Simulation summary

the trigonal MgBr₂(0001)/orthorhombic CsS(010) heterojunction was studied in r2SCAN+rVV10 with HSE06 band edges, where its valence-band offset (MgBr₂ minus CsS) equals -3.89 eV and its conduction-band offset (MgBr₂ minus CsS) equals -1.14 eV.
Within r2SCAN+rVV10 with HSE06 band edges, Pm-3m SrTiO3(100) on F-43m GaAs(100), fit 2 is found to have a valence-band offset (SrTiO₃ minus GaAs) of -2.67 eV and a conduction-band offset (SrTiO₃ minus GaAs) of -0.643 eV. As measured, the interface of GaAs with SrTiO3 has a valence band offset of 2.5 eV (GaAs's edge is the higher, MBE film, XPS) and a conduction band offset of 0.6 eV (GaAs's edge is the higher, film, (001) face, 298 K, type-II; from measured valence offset and band gaps; p-GaAs, XPS).
I41/a SrMoO4(101) on I4/mmm Bi2O2Se(112) was studied in r2SCAN+rVV10 with HSE06 band edges, where its valence-band offset (SrMoO₄ minus Bi₂O₂Se) equals -2.42 eV and its conduction-band offset (SrMoO₄ minus Bi₂O₂Se) equals 1.82 eV.
the cubic BaS(100)/cubic NaCl(100) heterojunction was studied in r2SCAN+rVV10 with HSE06 band edges, where its valence-band offset (BaS minus NaCl) equals 3.06 eV and its conduction-band offset (BaS minus NaCl) equals -0.561 eV.
Within r2SCAN+rVV10 with HSE06 band edges, the cubic CaF₂(110)/orthorhombic AlInN₂(100) [wurtzite (11-20)] heterojunction is found to have a valence-band offset (CaF₂ minus AlInN₂) of -4.31 eV and a conduction-band offset (CaF₂ minus AlInN₂) of 2.67 eV.
the cubic LiI(100)/orthorhombic SrCaGe(100) heterojunction was studied in r2SCAN+rVV10 with HSE06 band edges, where its valence-band offset (LiI minus SrCaGe) equals -3.18 eV and its conduction-band offset (LiI minus SrCaGe) equals 0.932 eV.
Pnma PbCl2(001) on P63mc CdSe(0001)A was studied in r2SCAN+rVV10 with HSE06 band edges, where its valence-band offset (PbCl₂ minus CdSe) equals -1.98 eV and its conduction-band offset (PbCl₂ minus CdSe) equals 0.825 eV.
Fm-3m AgBr(100) on P4mm PbTiO3(100) was studied in r2SCAN+rVV10 with HSE06 band edges, where its valence-band offset (AgBr minus PbTiO₃) equals 0.685 eV and its conduction-band offset (AgBr minus PbTiO₃) equals -0.229 eV.
the cubic CuCl(100)/orthorhombic Bi₂SiO₅(100) heterojunction was studied in r2SCAN+rVV10 with HSE06 band edges, where its valence-band offset (CuCl minus Bi₂SiO₅) equals 2.65 eV and its conduction-band offset (CuCl minus Bi₂SiO₅) equals 1.28 eV.
Fm-3m CaTe(100) on R-3m RbNdSe2(10-14) was studied in r2SCAN+rVV10 with HSE06 band edges (remark: 4f levels left out), where its valence-band offset (CaTe minus RbNdSe₂) equals 0.997 eV and its conduction-band offset (CaTe minus RbNdSe₂) equals 0.512 eV.
Within r2SCAN+rVV10 with HSE06 band edges, the orthorhombic SrN₆(001)/cubic SiGe(110) heterojunction is found to have a valence-band offset (SrN₆ minus SiGe) of -2.72 eV and a conduction-band offset (SrN₆ minus SiGe) of 1.19 eV.
F-43m InAs(110) on Imma Zn2SnO4(010) [spinel (110)] was studied in r2SCAN+rVV10 with HSE06 band edges, where its valence-band offset (InAs minus Zn₂SnO₄) equals 2.00 eV and its conduction-band offset (InAs minus Zn₂SnO₄) equals -0.526 eV.
Within r2SCAN+rVV10 with HSE06 band edges, Pnma SrCO3(101) on Pbcn BiVO4(010) is found to have a valence-band offset (SrCO₃ minus BiVO₄) of 0.525 eV and a conduction-band offset (SrCO₃ minus BiVO₄) of 3.38 eV.
Within r2SCAN+rVV10 with HSE06 band edges, the perovskite KTaO₃(110)/β-SiB₃(110) heterojunction is found to have a valence-band offset (KTaO₃ minus SiB₃) of -3.08 eV and a conduction-band offset (KTaO₃ minus SiB₃) of -1.84 eV.
the orthorhombic LaGaO₃(100)/perovskite LaRhO₃(001) heterojunction, lattice match 3 was studied in r2SCAN+rVV10 with HSE06 band edges, where its valence-band offset (LaGaO₃ minus LaRhO₃) equals -1.82 eV and its conduction-band offset (LaGaO₃ minus LaRhO₃) equals 1.54 eV.
Fm-3m NaI(100) on F-43m YNiBi(100) was studied in r2SCAN+rVV10 with HSE06 band edges, where its valence-band offset (NaI minus YNiBi) equals -3.80 eV and its conduction-band offset (NaI minus YNiBi) equals 0.452 eV.